First-principles data

| Compound | Symmetry | Method | Result | measured |
|---|---|---|---|---|
| NbS2ICl | Cm, monoclinic | r2SCAN+rVV10 | DOS effective mass of electrons m_de 1.26 m_0; smallest principal value of the conduction-band effective mass tensor 0.72 m_0; maximum directional electron effective mass 2.70 m_0; energy of the next band above the CBM at the same k-point, relative to the CBM 0.68 eV; valence-band DOS effective mass 3.50 m_0; m_h* along the lightest direction 1.35 m_0 | - |
| Hf-Pt-Sn compound HfPtSn | F-43m, cubic | r2SCAN+rVV10 | DOS effective mass of electrons m_de 1.75 m_0; smallest principal value of the conduction-band effective mass tensor 0.75 m_0; maximum directional electron effective mass 0.751 m_0; energy of the next band above the CBM at the same k-point, relative to the CBM 0.80 eV; valence-band DOS effective mass 2.52 m_0; m_h* along the lightest direction 0.639 m_0 | - |
| CuCrSe2 | R3m | r²SCAN | DOS effective mass of electrons m_de 7.60 m_0; smallest principal value of the conduction-band effective mass tensor 1.66 m_0; energy of the next band above the CBM at the same k-point, relative to the CBM 0.57 eV; valence-band DOS effective mass 1.23 m_0; m_h* along the lightest direction 0.75 m_0; hole effective mass in the heaviest direction 0.95 m_0 | - |
| thallium calcium yttrium selenide (TlCaYSe3) | Imm2, orthorhombic | r2SCAN+rVV10 | DOS effective mass of electrons m_de 1.69 m_0; smallest principal value of the conduction-band effective mass tensor 0.48 m_0; maximum directional electron effective mass 1.26 m_0; energy of the next band above the CBM at the same k-point, relative to the CBM 0.79 eV; valence-band DOS effective mass 1.89 m_0; m_h* along the lightest direction 0.12 m_0 | - |
| tetragonal AgI | P4/nmm | r2SCAN+D4 | DOS effective mass of electrons m_de 0.25 m_0; minimum CB to CB+1 separation ΔE_min around the CBM 2.47 eV; smallest principal value of the conduction-band effective mass tensor 0.25 m_0; maximum directional electron effective mass 0.27 m_0; energy of the next band above the CBM at the same k-point, relative to the CBM 2.57 eV; valence-band DOS effective mass 1.55 m_0 | AgI (phase not stated): electron mass = 0.53 m_e (weighted average over directions) |
| LiMnSb | P4/nmm | r2SCAN+rVV10 | DOS effective mass of electrons m_de 3.46 m_0; smallest principal value of the conduction-band effective mass tensor 1.27 m_0; maximum directional electron effective mass 2.17 m_0; energy of the next band above the CBM at the same k-point, relative to the CBM 0.00 eV; valence-band DOS effective mass 2.86 m_0; m_h* along the lightest direction 0.73 m_0 | - |
| Ga2OSe2 | Cm | r2SCAN+rVV10 | DOS effective mass of electrons m_de 0.19 m_0; smallest principal value of the conduction-band effective mass tensor 0.15 m_0; maximum directional electron effective mass 0.34 m_0; energy of the next band above the CBM at the same k-point, relative to the CBM 1.07 eV; valence-band DOS effective mass 1.06 m_0; m_h* along the lightest direction 0.28 m_0 | - |
| marcasite-type osmium diantimonide | - | r2SCAN+rVV10 | DOS effective mass of electrons m_de 1.18 m_0; smallest principal value of the conduction-band effective mass tensor 0.49 m_0; maximum directional electron effective mass 1.49 m_0; energy of the next band above the CBM at the same k-point, relative to the CBM 0.93 eV; valence-band DOS effective mass 0.83 m_0; m_h* along the lightest direction 0.39 m_0 | - |
| PbCuAsO4 | P-1, triclinic | r²SCAN | DOS effective mass of electrons m_de 0.82 m_0; smallest principal value of the conduction-band effective mass tensor 0.57 m_0; maximum directional electron effective mass 1.42 m_0; energy of the next band above the CBM at the same k-point, relative to the CBM 1.16 eV; valence-band DOS effective mass 12.07 m_0; m_h* along the lightest direction 6.08 m_0 | - |
| 6R-PbI2 | R-3m | r2SCAN+rVV10 | DOS effective mass of electrons m_de 0.536 m_0; smallest principal value of the conduction-band effective mass tensor 0.281 m_0; maximum directional electron effective mass 2.456 m_0; energy of the next band above the CBM at the same k-point, relative to the CBM 0.95 eV; valence-band DOS effective mass 1.13 m_0; m_h* along the lightest direction 0.752 m_0 | - |
| NaTh2As3 | Immm | r2SCAN+rVV10 | DOS effective mass of electrons m_de 0.39 m_0; smallest principal value of the conduction-band effective mass tensor 0.21 m_0; maximum directional electron effective mass 1.03 m_0; energy of the next band above the CBM at the same k-point, relative to the CBM 1.56 eV; valence-band DOS effective mass 1.05 m_0; m_h* along the lightest direction 0.41 m_0 | - |
| Lu2ZrO2I4 | P3m1, trigonal | r²SCAN | DOS effective mass of electrons m_de 2.46 m_0; smallest principal value of the conduction-band effective mass tensor 0.91 m_0; energy of the next band above the CBM at the same k-point, relative to the CBM 1.06 eV; valence-band DOS effective mass 1.50 m_0; m_h* along the lightest direction 0.42 m_0; energy separation to the next band at the valence band maximum 3.00 eV | - |
| Bi3SbBrCl3 | C2/m, monoclinic | r2SCAN+rVV10 | DOS effective mass of electrons m_de 0.36 m_0; smallest principal value of the conduction-band effective mass tensor 0.15 m_0; maximum directional electron effective mass 1.74 m_0; energy of the next band above the CBM at the same k-point, relative to the CBM 0.19 eV; valence-band DOS effective mass 0.95 m_0; m_h* along the lightest direction 0.31 m_0 | - |
| lithium manganese copper arsenide (Li3MnCuAs2) | Pmm2, orthorhombic | r²SCAN | DOS effective mass of electrons m_de 2.59 m_0; smallest principal value of the conduction-band effective mass tensor 1.18 m_0; maximum directional electron effective mass 3.27 m_0; energy of the next band above the CBM at the same k-point, relative to the CBM 0.23 eV; valence-band DOS effective mass 1.00 m_0; m_h* along the lightest direction 0.33 m_0 | - |
| lithium hafnium nitride (LiHf2N3) | Cmcm, orthorhombic | r²SCAN | DOS effective mass of electrons m_de 0.401 m_0; smallest principal value of the conduction-band effective mass tensor 0.197 m_0; maximum directional electron effective mass 1.571 m_0; energy of the next band above the CBM at the same k-point, relative to the CBM 1.57 eV; valence-band DOS effective mass 1.12 m_0; m_h* along the lightest direction 0.21 m_0 | - |
| potassium chromium tin selenide (KCrSnSe4) | Pm, monoclinic | r2SCAN+rVV10 | DOS effective mass of electrons m_de 0.75 m_0; smallest principal value of the conduction-band effective mass tensor 0.33 m_0; maximum directional electron effective mass 2.84 m_0; energy of the next band above the CBM at the same k-point, relative to the CBM 1.34 eV; valence-band DOS effective mass 3.38 m_0; m_h* along the lightest direction 0.40 m_0 | - |